{"compound": "V6RhGa", "space_group": "Pm-3", "method": "r2SCAN meta-GGA", "Eliashberg coupling constant λ": 0.72, "relative contribution of the three lowest phonon branches to λ [%]": 15, "superconducting critical temperature T_c [K]": 7.5, "T_c^aniso [K]": 8.1, "Tc (McMillan) [K]": 7.8, "Tc (Allen-Dynes) [K]": 8.1}
{"compound": "IrSb", "space_group": "P6₃/mmc, no. 194", "method": "PBEsol + spin-orbit coupling", "Eliashberg coupling constant λ": 0.95, "relative contribution of the three lowest phonon branches to λ [%]": 67, "superconducting critical temperature T_c [K]": 4.7, "T_c^aniso [K]": 5.0, "Tc (McMillan) [K]": 4.9, "Tc (Allen-Dynes) [K]": 5.2}